Computed values

[DFT-PBEsol] hexagonal LiCdSn [#194], lattice parameters set to LiMgSn values: mean NN distance = 2.922 angstrom, avg. NN distance at the Cd site (11 neighbors) = 3.097 angstrom
[DFT-PBE] tetragonal AgIn2 [#140], lattice parameters set to NiIn2 values: mean NN distance = 2.787 angstrom, avg. NN distance at the Ag site (10 neighbors) = 2.794 angstrom